DFT results

We ran B3LYP-D4/C-PCM on the aqueous cleavage of the Si-H bond of Si-H at a corner of a ten-atom cage cut from silicon and capped with H, as on a (111) face (a cluster model of silicon) by F⁻ (3 further explicit waters, etchant at 1 mol/L, associative path) (remark: this method missed its lab check) and found that its increase in Gibbs energy at 25 °C across the pair of points setting the barrier in ωB97M-V is 157.0 kJ/mol. When aqueous-phase germanium–oxygen bond cleavage by H$_{3}$PO$_{4}$ in germanium modeled as the Ge(GeH$_{3}$)$_{3}$–OH cluster (3 further explicit waters, etchant at 1 mol/L, associative path) is calculated with B3LYP-D4/C-PCM (remark: this method missed its lab check; rough, as its top isn't a saddle), the increase in Gibbs energy at 25 °C across the pair of points setting the barrier in ωB97M-V is 47.8 kJ/mol. When the aqueous cleavage of the Ga-N bond of Ga(OH)2(H2O)-NHGa(OH)2(H2O) (a cluster model of GaN) by NH2OH (by its O) (3 further explicit waters, etchant at 1 mol/L, a path on which the metal first binds the new group) is calculated with B3LYP-D4/C-PCM (remark: this method missed its lab check; the metal has fewer neighbors than in many solids, so may react far more easily than its film; the metal may hold too few waters; ωB97M-V's barriers on metals are below measured ones; forms with a further bridge, which can be much lower, were left out), the increase in Gibbs energy at 25 °C across the pair of points setting the barrier in ωB97M-V is 73.4 kJ/mol. When the aqueous oxidation of the Si-Ge bond of SiH2(GeH3)-GeH3 (a cluster model of SiGe) by peracetic acid with HF (3 further explicit waters, etchant at 1 mol/L, its parts already together, one-step oxidation) is calculated with B3LYP-D4/C-PCM (remark: this method missed its lab check; ωB97M-V's barriers for Ge and SiGe are far above those from measured etch rates), the increase in Gibbs energy at 25 °C across the pair of points setting the barrier in ωB97M-V is 107.6 kJ/mol. When the aqueous cleavage of the Si-O bond of Si(OH)2-O in the ring Si(OH)2O(SiH2O)4 (a cluster model of SiO2) by water (helped by H3PO4) (3 further explicit waters, etchant at 1 mol/L, associative path) is calculated with B3LYP-D4/C-PCM (remark: this method missed its lab check), the increase in Gibbs energy at 25 °C across the pair of points setting the barrier in ωB97M-V is 81.1 kJ/mol. We ran B3LYP-D4/C-PCM on the aqueous cleavage of the Zr-O bond of Zr(OH)3-OSi(OH)3 (a cluster model of a silicate of Zr) by acid hydrolysis with H3O⁺ (3 further explicit waters, etchant at 1 mol/L, hydrolysis) (remark: this method missed its lab check; the metal has fewer neighbors than in many solids, so may react far more easily than its film; the metal may hold too few waters; ωB97M-V's barriers on metals are below measured ones; forms with a further bridge, which can be much lower, were left out) and found that its increase in Gibbs energy at 25 °C across the pair of points setting the barrier in ωB97M-V is 60.7 kJ/mol. When Si–Si bond cleavage in the silicon cluster model SiH(SiH$_{3}$)$_{2}$-SiH$_{3}$ by HF and H$_{3}$O⁺ in aqueous solution (3 further explicit waters, etchant at 1 mol/L, its parts already together, associative path) is calculated with B3LYP-D4/C-PCM (remark: this method missed its lab check), the increase in Gibbs energy at 25 °C across the pair of points setting the barrier in ωB97M-V is 167.3 kJ/mol. We ran B3LYP-D4/C-PCM on the aqueous-phase HOCl oxidation of the Si(OH)$_{3}$-SiH$_{3}$ cluster model of Si at its Si-Si bond (3 further explicit waters, etchant at 1 mol/L, one-step oxidation) (remark: this method missed its lab check) and found that its increase in Gibbs energy at 25 °C across the pair of points setting the barrier in ωB97M-V is 74.1 kJ/mol. We ran B3LYP-D4/C-PCM on the aqueous cleavage of the Si-O bond of Si(CH3)-O at a corner of the cage Si4O6, whose other corners bear H (a cluster model of a low-k organosilicate) by F⁻ (3 further explicit waters, etchant at 1 mol/L, associative path) (remark: this method missed its lab check) and found that its increase in Gibbs energy at 25 °C across the pair of points setting the barrier in ωB97M-V is 44.5 kJ/mol. When Hf-N cleavage by aqueous OH⁻ etchant on surface-oxidized Hf nitride (surface cluster model Hf(OH)$_{3}$-NHHf(OH)$_{3}$) (3 further explicit waters, etchant at 1 mol/L, hydrolysis) is calculated with B3LYP-D4/C-PCM (remark: this method missed its lab check; the metal has fewer neighbors than in many solids, so may react far more easily than its film; the metal may hold too few waters; ωB97M-V's barriers on metals are below measured ones; forms with a further bridge, which can be much lower, were left out), the increase in Gibbs energy at 25 °C across the pair of points setting the barrier in ωB97M-V is 36.1 kJ/mol. We ran B3LYP-D4/C-PCM on the wet-etch step in which aqueous HF$_{2}$⁻ and NH$_{4}$⁺ together break the Si-O bond of the SiO$_{2}$ model Si(OH)F$_{2}$-OSiH$_{3}$ (3 further explicit waters, etchant at 1 mol/L, its parts already together, associative path) (remark: this method missed its lab check) and found that its increase in Gibbs energy at 25 °C across the pair of points setting the barrier in ωB97M-V is 46.5 kJ/mol. When the attack of HF$_{2}$⁻ in water that breaks the Si-Si bond of Si(OSiH$_{3}$)(SiH$_{3}$)$_{2}$-SiH$_{3}$ (a model cluster for native-oxide-covered silicon) (3 further explicit waters, etchant at 1 mol/L, direct path with no adduct) is calculated with B3LYP-D4/C-PCM (remark: this method missed its lab check; B3LYP-D4 and ωB97M-V disagree, so the saddle may be misplaced; a lower path may exist), the increase in Gibbs energy at 25 °C across the pair of points setting the barrier in ωB97M-V is 129.9 kJ/mol. When Si–N bond cleavage in Si(OH)$_{3}$-NHCH$_{3}$ (a cluster model of SiCN) by HF in aqueous solution (3 further explicit waters, etchant at 1 mol/L, associative path) is calculated with B3LYP-D4/C-PCM (remark: this method missed its lab check; ωB97M-V's Si-N barriers are far below those from measured etch rates), the increase in Gibbs energy at 25 °C across the pair of points setting the barrier in ωB97M-V is 17.7 kJ/mol. When the Si–Ge bond oxidation reaction between Si(GeH$_{3}$)(OH)$_{2}$-GeH$_{3}$ (cluster representation of SiGe) and the aqueous H$_{2}$O$_{2}$/HCl system (3 further explicit waters, etchant at 1 mol/L, its parts already together, multistep oxidation) is calculated with B3LYP-D4/C-PCM (remark: this method missed its lab check; ωB97M-V's barriers for Ge and SiGe are far above those from measured etch rates), the increase in Gibbs energy at 25 °C across the pair of points setting the barrier in ωB97M-V is 76.3 kJ/mol. We ran B3LYP-D4/C-PCM on the aqueous oxidation of the Si-Si bond of Si(SiH3)2(OH)-SiH3 (a cluster model of silicon) by peracetic acid (3 further explicit waters, etchant at 1 mol/L, multistep oxidation) (remark: this method missed its lab check) and found that its increase in Gibbs energy at 25 °C across the pair of points setting the barrier in ωB97M-V is 82.5 kJ/mol. We ran B3LYP-D4/C-PCM on the aqueous cleavage of the Si-N bond of Si(OH)3-NH2 (a cluster model of silicon nitride) by water (helped by H2SO4) (3 further explicit waters, etchant at 1 mol/L, its parts already together, associative path) (remark: this method missed its lab check; ωB97M-V's Si-N barriers are far below those from measured etch rates) and found that its increase in Gibbs energy at 25 °C across the pair of points setting the barrier in ωB97M-V is 25.4 kJ/mol. We ran B3LYP-D4/C-PCM on HF-induced Si–O scission of Si(NH$_{2}$)(OH)$_{2}$-OSiH$_{3}$ (SiON cluster model) in water (3 further explicit waters, etchant at 1 mol/L, associative path) (remark: this method missed its lab check; probably overstates the barrier, as another protonated group would leave first) and found that its increase in Gibbs energy at 25 °C across the pair of points setting the barrier in ωB97M-V is 80.1 kJ/mol. We ran B3LYP-D4/C-PCM on water attack facilitated by H$_{3}$PO$_{4}$(aq) on the SiN_x model cluster Si(OH)$_{2}$F-NHSiH$_{3}$ with rupture of the Si–N bond (3 further explicit waters, etchant at 1 mol/L, associative path) (remark: this method missed its lab check; ωB97M-V's Si-N barriers are far below those from measured etch rates) and found that its increase in Gibbs energy at 25 °C across the pair of points setting the barrier in ωB97M-V is 41.7 kJ/mol. When In–Sb bond cleavage in InCl$_{2}$(H$_{2}$O)-SbH$_{2}$ (a cluster model of InSb) by HBr in aqueous solution (3 further explicit waters, etchant at 1 mol/L, its parts already together, a path on which the metal first binds the new group) is calculated with B3LYP-D4/C-PCM (remark: this method missed its lab check; the metal has fewer neighbors than in many solids, so may react far more easily than its film; the metal may hold too few waters; ωB97M-V's barriers on metals are below measured ones), the increase in Gibbs energy at 25 °C across the pair of points setting the barrier in ωB97M-V is 80.5 kJ/mol. We ran B3LYP-D4/C-PCM on the NH$_{3}$-assisted In-O hydrolysis step in aqueous etching of In$_{2}$O$_{3}$ (modeled by the In(OH)$_{2}$(H$_{2}$O)-OIn(OH)$_{2}$(H$_{2}$O) cluster) (3 further explicit waters, etchant at 1 mol/L, hydrolysis) (remark: this method missed its lab check; the metal has fewer neighbors than in many solids, so may react far more easily than its film; the metal may hold too few waters; ωB97M-V's barriers on metals are below measured ones; forms with a further bridge, which can be much lower, were left out) and found that its increase in Gibbs energy at 25 °C across the pair of points setting the barrier in ωB97M-V is 32.3 kJ/mol. We ran B3LYP-D4/C-PCM on water attack on the SiN_x model cluster SiF$_{3}$-NHSiH$_{3}$ in the aqueous phase with rupture of the Si–N bond (3 further explicit waters, in pure water, associative path) (remark: this method missed its lab check; ωB97M-V's Si-N barriers are far below those from measured etch rates) and found that its increase in Gibbs energy at 25 °C across the pair of points setting the barrier in ωB97M-V is 24.3 kJ/mol. We ran B3LYP-D4/C-PCM on the aqueous reaction of H$_{3}$PO$_{4}$ with the Ga-silicate model cluster [Ga(OH)$_{3}$-OSi(OH)$_{3}$]⁻ to break the Ga-O bond (3 further explicit waters, etchant at 1 mol/L, a path on which the metal first binds the new group) (remark: this method missed its lab check; the metal has fewer neighbors than in many solids, so may react far more easily than its film; the metal may hold too few waters; ωB97M-V's barriers on metals are below measured ones; forms with a further bridge, which can be much lower, were left out) and found that its increase in Gibbs energy at 25 °C across the pair of points setting the barrier in ωB97M-V is 27.2 kJ/mol. When the aqueous-phase hydrolysis of the In-As linkage by H$_{3}$O⁺ in the InCl$_{2}$(H$_{2}$O)-AsH$_{2}$ cluster representing InAs (3 further explicit waters, etchant at 1 mol/L, hydrolysis) is calculated with B3LYP-D4/C-PCM (remark: this method missed its lab check; the metal has fewer neighbors than in many solids, so may react far more easily than its film; the metal may hold too few waters; ωB97M-V's barriers on metals are below measured ones), the increase in Gibbs energy at 25 °C across the pair of points setting the barrier in ωB97M-V is 67.4 kJ/mol. We ran B3LYP-D4/C-PCM on the reaction of H$_{2}$O$_{2}$ with Ga(OH)$_{2}$(H$_{2}$O)–OGa(OH)$_{2}$(H$_{2}$O) (model compound for Ga$_{2}$O$_{3}$) in water that cleaves the Ga–O linkage but not the reagent's O–O bond (3 further explicit waters, etchant at 1 mol/L, a path on which the metal first binds the new group) (remark: this method missed its lab check; the metal has fewer neighbors than in many solids, so may react far more easily than its film; the metal may hold too few waters; ωB97M-V's barriers on metals are below measured ones; forms with a further bridge, which can be much lower, were left out) and found that its increase in Gibbs energy at 25 °C across the pair of points setting the barrier in ωB97M-V is 42.6 kJ/mol.